Simulation summary

Na2CoAuO4 (space group No. 38)
functional: r2SCAN+U
effective mass of holes in the b direction: 3.7 m0
hole effective mass along the a axis: 5.0 m0
hole effective mass along c: 8.4 m0

SrHfS3 (space group C2/m)
functional: r2SCAN
average Bader volume of Sr: 18.4 Å3
average Bader volume of Hf: 12.5 Å3
average Bader volume of S: 30.1 Å3

CaY2Te3 (space group No. 71)
functional: r2SCAN+rVV10
minimum yttrium–tellurium bond distance d_min: 3.07 Å
minimum calcium–tellurium bond distance d_min: 3.09 Å

Sc5CoPd2 (space group No. 55)
functional: r2SCAN
zz component of the Co electric-field-gradient tensor in its principal axis system: -3.13 ×10²¹ V/m²
asymmetry parameter of the electric field gradient at Co: 0.91
abs(C_Q) for Co: 31.8 MHz
max. NQR freq. (Co): 6.22 MHz
zz component of the Pd electric-field-gradient tensor in its principal axis system: 4.71 ×10²¹ V/m²
asymmetry parameter of the electric field gradient at Pd: 0.71

NaRu(PO4)2 (space group No. 148)
functional: r2SCAN
abs(C_Q) for Ru: 21.9 MHz
max. NQR freq. (Ru): 6.41 MHz
zz component of the P electric-field-gradient tensor in its principal axis system: -5.25 ×10²¹ V/m²
asymmetry parameter of the electric field gradient at P: 0.01

EuScGe (space group No. 139)
functional: r2SCAN
bulk modulus K: 51 GPa

Sc3CuAu2Zn3 (space group P-62m)
functional: r2SCAN
computed E_gap: 0.0 eV

Fe5Cr(PO4)6 (space group R3)
functional: r2SCAN+U
splitting between the top valence band and the next same-spin band: 0.00 eV
energy offset to the valence-band maximum of the other spin channel: 0.59 eV

MnPt2O6 (space group No. 162)
functional: r2SCAN
splitting between the top valence band and the next same-spin band: 0.00 eV

Ba6Sr8Ir (space group R-3)
functional: r2SCAN
total magnetic moment per atom: 0.0 Bohr magnetons per atom

C13H14N2O3 (space group No. 2)
functional: HSE06
computed lowest direct bandgap: 3.11 eV
computed SOC-corrected band gap: 3.11 eV

YRuGa2 (space group No. 11)
functional: r2SCAN
ratio of absorption cross-section to particle volume for a small sphere suspended in water at wavelengths of 400 to 700 nm: 16 μm²/μm³
ratio of absorption cross-section to particle volume for a small sphere suspended in water at wavelengths of 700 to 1350 nm: 5.1 μm²/μm³